Simulation summary

r²SCAN+rVV10 shifted to the HSE06 gap run on Cs₂HgPdCl₆ [I4/mmm] finished: refractive index at 589 nm (across c) = 2.23, refractive index at 589 nm (along c) = 2.70
r²SCAN+rVV10 shifted to the HSE06 gap run on CdF₄ [C2/m] finished: refractive index at 589 nm (at 55° from a) = 1.45, refractive index at 589 nm (along b) = 1.48, refractive index at 589 nm (at 33° from c) = 1.81